Simulation summary

Au2 Ba3 Si4 [C2/m]; r2SCAN; shear modulus G 32.2 GPa; Young's modulus of elasticity 81.8 GPa; transverse contraction ratio 0.27; ρ 6.34 g cm⁻³; hydrostatic bulk modulus 59.0 GPa; universal anisotropic index 0.17
Ag1 Sb1 Sr1 [P6₃/mmc]; r2SCAN+rVV10; shear modulus G 32.2 GPa; Young's modulus of elasticity 79.4 GPa; transverse contraction ratio 0.23; ρ 6.27 g cm⁻³; hydrostatic bulk modulus 45.4 GPa; universal anisotropic index 0.50